First-principles data

With DFT-PBEsol, we obtain for SrCd6Zn4 (space group No. 187) a bulk modulus of 61 GPa. With DFT-r2SCAN, we obtain for Co (space group P4132) (-3% biaxial strain in the (110) plane) a density of states within about 0.4 eV of the Fermi level of 0.887 states/eV per atom, a spin polarisation near the Fermi level of -71.21 %, a largest spin moment on one atom of 1.958 μB, an energy relative to the unstrained cell of 22.67 meV/atom and a mean in-plane stress, positive in tension of -11.45 GPa. Experiment gives unstrained Co (phase not stated) an ordered moment of 1.71 μB (for Co, net of 3d and 4s parts, neutron diffraction).